Cs2Cu7Te2Se4 (space group P4mm)
functional: r2SCAN
density: 6.31 g/cm³
energy above competing phases: 9 meV/atom
cohesive energy: 3.35 eV/atom
states at Fermi level: 0.42 per eV per atom

BaH2 (space group P63/mmc)
functional: r2SCAN
density: 4.52 g/cm³
energy above competing phases: 20 meV/atom
cohesive energy: 2.85 eV/atom
expt.: BaH2 (distorted PbCl2 type, Pnma): density = 4.15 g/cm³

high-temperature tetragonal niobyl phosphate
functional: PBEsol
density: 4.00 g/cm³

SrGdPt2 (space group Pmmn)
functional: r2SCAN
density: 10.73 g/cm³
energy above competing phases: 10 meV/atom
cohesive energy: 5.38 eV/atom
states at Fermi level: 0.45 per eV per atom